According to GGA-PBE, As1 Mg1 Na1 [P4/nmm] (+2.4% (001) biaxial strain) has a strain energy per atom of 4.993 meV/atom and an average in-plane stress (tensile positive) of 1.472 GPa.
At the r2SCAN+D3(BJ)-ATM level, Ba1 O1 S1 Zn1 [Cmcm] (-1% axial strain in the [100] direction) shows a strain energy per atom of 0.650 meV/atom and a longitudinal stress in uniaxial tension (+) or compression (−) of -1.083 GPa.
According to GW (G₀W₀@PBE), GaAlSb2 [R3m] has a calculated band gap of 0.64 eV.
According to GGA-PBEsol, C2 Nb1 Sc1 [P4/mmm] has a cell volume per atom of 11.4 A^3/atom.
At the GGA-PBEsol level, Ca1 O2 Zn1 [R$\bar{3}$m] (at 12 GPa) shows a unit-cell edge length a of 3.153 angstrom, a cell length c of 14.82 angstrom, a ρ of 5.369 g/cm³, a mean nearest-neighbour distance of 2.171 angstrom and an average Ca-site bond length (6 nearest neighbors) of 2.263 angstrom.
At the MACE-MPA-0 (machine-learned potential) level, Al2 Ca1 O6 Ti1 [R32] (remark: without LO-TO splitting) shows a highest-frequency Γ mode without LO–TO splitting of 786 cm⁻¹.
At the B3PW91 level, Cd3 Hg1 S3 Se1 [Pm] (+1.5% axial strain in the [001] direction) shows a calculated band gap of 1.56 eV.
According to SCAN, Ge1 Hf1 O4 [P321] (at 0.5 GPa) has a conduction-band effective mass of 0.60 m0.
According to GGA-PBEsol, Al2 As1 Sb1 [R3m] has a cell volume per atom of 26.0 A^3/atom.
According to AM05, Ni2CuSb [Fm-3m] has a cell volume per atom of 12.8 A^3/atom.
According to vdW-DF-cx, PdTe2 [P63/mmc] (remark: doubtful: it includes the strain energy of another functional's geometry) has an E$_f$ of -0.09 eV/atom. Experiment gives PdTe2 (P-3m1) a formation enthalpy of -0.2617 eV/atom (298.15 K, solution calorimetry).
According to GGA-PBE, Al1 C1 La3 [Pm$\bar{3}$m] has a K$_0$ of 57 GPa.